DFT results

formula	space group	theory	mean atomic volume [Å^3/atom]
ScAgV₂O₇	C2, No. 5	DFT (r2SCAN)	13.7
In4Al2N5As	P3m1	r2SCAN+rVV10	15.5